Simulation summary

We ran r2SCAN on delafossite AgInO2 (R-3m) and found that its hole polaron effective mass is 2.0 m₀.

When monoclinic copper gallium aluminum selenide (Cu3GaAl2Se6) (C2) is calculated with HSE06 with spin–orbit coupling, the S (undoped, τ ∝ 1/DOS, 900 K) is -1040 μV/K.

When a B vacancy (V_B) in orthorhombic yttrium molybdenum boride (YMoB4) (Pbam) (site 4h at 0.21 0.81 0.5) is calculated with HSE06, the trap level Et − Ev (+/0) is 0.21 eV and the donor ionization energy (+/0) is 0.31 eV.

When 189Os Mössbauer spectroscopy of monoclinic rubidium barium osmium oxide (RbBa2OsO6) (P21/c) is calculated with r2SCAN, the e²qQ for Os is 14.53 mm/s, the Vzz(Os) is 20.4 ×10²¹ V/m² and the asymmetry parameter η of the Os EFG tensor is 0.43.

We ran r²SCAN+rVV10 on Cu(111) on HfC(110) (rock salt structure) and found that its separation work is 3.34 J/m^2, its interfacial work of adhesion (bounded above by 2γ of the metal) is 3.34 J/m^2 and its Young's contact angle is 37 °.

When H at an interstitial site (H_i) in a-TiO2 (mean over sites) is calculated with HSE06 (remark: this method failed its lab check; a learned potential made the glass; the carrier often lies away from the defect), the acceptor ionization energy (0/−) is 3.68 eV, the trap depth Ec − Et (0/−) is 0.56 eV, the trap level Et − Ev (+/−) is 3.62 eV and the trap depth Ec − Et (+/−) is 0.62 eV.

When monoclinic BaCu(SeO3)2 (C2/c) is calculated with r2SCAN, the per-axis rms displacement of Ba atoms from equilibrium at 0 K is 0.041 angstrom, the per-axis rms displacement of Cu atoms from equilibrium at 0 K is 0.045 angstrom, the per-axis rms displacement of Se atoms from equilibrium at 0 K is 0.043 angstrom and the per-axis rms displacement of O atoms from equilibrium at 0 K is 0.067 angstrom.

We ran r²SCAN with HSE06 band edges on a Mn substitutional on Zn (Mn_Zn) in wurtz-stannite Cu2ZnSiS4 (in the growth that favours it most) and found that its defect formation energy with EF halfway between the VBM and CBM is -0.01 eV.

When a BaMoO4(001) (I41/a)/Cu3NbS4(100) (P-43m) junction is calculated with r²SCAN+rVV10, the ideal work of separation (W_sep) is 0.48 J/m^2 and the interface dipole is -1.45 eV.

We ran r2SCAN on TiZrIrB metallic glass (atomic ratio Ti:Zr:Ir:B = 55:18:11:16) (remark: a learned potential made the glass; the density missed its lab check) and found that its mean coordination by solid-angle shells is 11.997 and its mean bond length by solid-angle shells is 2.829 Å.

We ran r²SCAN with HSE06 band edges on Ni on Mg's site in clinoenstatite (MgSiO3) (P21/c) (site 4e at 0.25 0.65 0.47, in the growth that favours it most) (remark: further charges may be stable) and found that its E_f(q = +2, EF = E_VBM) is -1.53 eV, its E_f(q = +1, EF = E_VBM) is -1.18 eV and its E_f(q = 0, EF = E_VBM) is 0.13 eV.

We ran r²SCAN+rVV10 with HSE06 band edges on a Cd interstitial (Cd_i) in cubic magnesium cadmium telluride (MgCd3Te4) (P-43m) (remark: further charges may be stable) and found that its zero-phonon line for hole capture in charge state 0 is 1.53 eV, its Franck–Condon shift for hole capture at charge 0 is 0.23 eV, its mean phonon energy Eph for capture of a hole by the 0 charge state is 18 meV, its peak emission energy Eem for hole capture at charge 0 (if radiative) is 1.30 eV and its spectral width of the emission at T = 300 K (h⁺ capture, initial q = 0) is 0.26 eV.

We ran r²SCAN with spin–orbit coupling on monoclinic manganese vanadium oxide (MnVO4) (Pc) and found that its orbital magnetic moment of manganese with spins along [−0.90 0 1] is -0.016 μ_B, its orbital magnetic moment of vanadium with spins along [−0.90 0 1] is -0.004 μ_B and its Mn orbital magnetic moment (spin quantization axis along b) is -0.011 μ_B.

We ran r2SCAN on the 197Au Mössbauer spectrum of BaAgAuIn (R3m) and found that its Au quadrupole splitting is 2.86 mm/s, its Vzz(Au) is 26.9 ×10²¹ V/m² and its asymmetry parameter η of the Au EFG tensor is 0.00.

When orthorhombic silver bismuth oxide (Ag4Bi2O5) (Pnna) is calculated with r²SCAN with spin–orbit coupling, the intrinsic Seebeck coefficient at 900 K is -590 μV/K.

When valence-band holes in 1:2 ordered perovskite Ba3ZnTa2O9 is calculated with HSE06 with spin–orbit coupling, the maximum PF/τ at 300 K is 40 ×10¹⁰ W/(m K² s), the maximum PF/τ at 600 K is 63 ×10¹⁰ W/(m K² s) and the maximum PF/τ at 900 K is 68 ×10¹⁰ W/(m K² s).